Computed values

We ran DFT-r2SCAN on RbVO2(SeO4)·3H2O (P21) and found that its G is 17.0 GPa, its elastic modulus (E) is 43.1 GPa, its Poisson's ratio is 0.27, its crystallographic density D_x is 2.94 g/cm³, its B is 28.2 GPa and its elastic anisotropy (universal index) is 1.5. When Mn₂Ni₉Al (P4/mmm) is calculated with DFT-r2SCAN (remark: metallic, and in good metals electrons carry most of the heat), the B/G is 1.94, the longitudinal wave speed c_L is 6.23 km/s, the shear sound velocity is 3.45 km/s, the average speed of sound is 3.84 km/s, the θ_D is 513 K and the κ_ph,min is 1.5 W/(m·K). When KGdMo₂O₈ (P1̄) is calculated with DFT-HSE06, the calculated bandgap energy is 4.9 eV. When VFe₂Ni₅ (Fmm2) is calculated with DFT-r2SCAN, the V 3d orbital occupancy per atom is 3.9, the V 3d-band center vs. E_F (occupied states) is -2.51 eV, the Fe 3d orbital occupancy per atom is 6.6, the Fe 3d-band center vs. E_F (occupied states) is -3.20 eV, the Ni 3d orbital occupancy per atom is 8.8 and the Ni 3d-band center vs. E_F (occupied states) is -2.41 eV. When CaRuAsF (P4/nmm) is calculated with DFT-r2SCAN, the average Bader volume per Ca atom is 12.5 Å3, the average Bader volume per Ru atom is 18.2 Å3, the average Bader volume per As atom is 22.2 Å3 and the average Bader volume per F atom is 13.5 Å3. We ran r2SCAN shifted to the HSE06 gap + SOC on Rb₃Bi(AsO₄)₂ (P3̄m1) and found that its real part of the refractive index at 589 nm with the electric field perpendicular to c is 1.84 and its real part of the refractive index for E ∥ c at 589 nm is 1.87. When RbSnF₃ (Pmmn) is calculated with r2SCAN+rVV10, the conduction-band effective mass is 0.86 m_0. When PuNi3-type GdCo₃ is calculated with DFT-r2SCAN, the orbital-resolved DOS at E_F for Gd 5d (eV⁻¹ per Gd atom) is 0.33, the orbital-resolved DOS at E_F for Gd 4f (eV⁻¹ per Gd atom) is 0.021 and the orbital-resolved DOS at E_F for Co 3d (eV⁻¹ per Co atom) is 0.79. We ran DFT-r2SCAN on NbNi₁₂Sn₃ (P4/mmm) and found that its Nb–Ni nearest-neighbor distance is 2.54 Å, its d_NN(Ni–Ni) is 2.54 Å and its Ni–Sn nearest-neighbor distance is 2.59 Å. When VRhSb (F4̄3m) is calculated with DFT-r2SCAN, the reflectivity at 450 nm is 44 %, the reflectivity at 550 nm is 49 %, the reflectivity at 633 nm is 42 % and the reflectivity at 650 nm is 41 %. We ran DFT-r2SCAN on Mg2IrAu (I4/mmm) and found that its average QTAIM charge of Mg is 1.62 e, its average QTAIM charge of Ir is -1.81 e and its average QTAIM charge of Au is -1.42 e. We ran r2SCAN+rVV10 on SrLaAgS₃ (Pnma) and found that its energy above the hull (EAH) is 37 meV/atom, its E_coh per atom is 5.00 eV atom⁻¹ and its crystallographic density D_x is 4.85 g/cm³. When BiCoPa2O8 (I-4) is calculated with r2SCAN+U, the in-plane (ab) hole effective mass is 0.81 m_0. When C₂H₃CuN₄ (P2₁/c) is calculated with r2SCAN+rVV10, the N–H nearest-neighbor distance is 1.01 Å, the C–H nearest-neighbor distance is 1.08 Å, the C–N nearest-neighbor distance is 1.32 Å and the Cu–N nearest-neighbor distance is 1.92 Å. When Ag₁₂Zn₃Sn (P4/mmm) is calculated with DFT-r2SCAN, the mean atomic volume is 17 Å3/atom. When La2NiRh (P21/m) is calculated with DFT-r2SCAN, the Im ε_inter at ħω = 0.5 eV is 25, the Im ε_inter at ħω = 0.75 eV is 24, the Im ε_inter at ħω = 1 eV is 27, the Im ε_inter at ħω = 1.25 eV is 28, the Im ε_inter at ħω = 1.5 eV is 27 and the Im ε_inter at ħω = 2 eV is 27. We ran DFT-r2SCAN on NbMn₄Ru (F4̄3m) and found that its crystallographic density D_x is 8.57 g/cm³. When Pb₃Bi₂Se₂S₄ (R3̄m) is calculated with r2SCAN+rVV10, the energy offset between the first and second valence bands is 0.26 eV. We ran r2SCAN+rVV10 on Sb₅O₇F (C2/m) and found that its F 2p orbital occupancy per atom is 5.7 and its centroid of the occupied F 2p PDOS (E_VBM = 0) is -3.13 eV. We ran DFT-r2SCAN on Mg₅Rh₂Ir (I4/mmm) and found that its average QTAIM charge of Mg is 1.52 e, its average QTAIM charge of Rh is -2.30 e and its average QTAIM charge of Ir is -2.99 e. When ZrWAl (Imma) is calculated with DFT-r2SCAN, the zz component of the Al electric-field-gradient tensor in its principal axis system is 3.41 ×10²¹ V/m², the Al-site field-gradient asymmetry parameter is 0.88, the absolute value of the nuclear quadrupole coupling constant of aluminum is 12.1 MHz and the position of the highest-frequency peak in the aluminum NQR spectrum is 3.26 MHz. When Zr₃SnN₂ (P6₃/mmc) is calculated with DFT-r2SCAN, the DOS(E_F) is 0.29 per eV per atom. When double perovskite Sr₂ScTaO₆ (P2₁/c) is calculated with DFT-r2SCAN, the incompressibility is 165 GPa. When La₃AgZn₂ (P4/mmm) is calculated with DFT-r2SCAN, the formation energy from the elements is -0.3 eV atom⁻¹.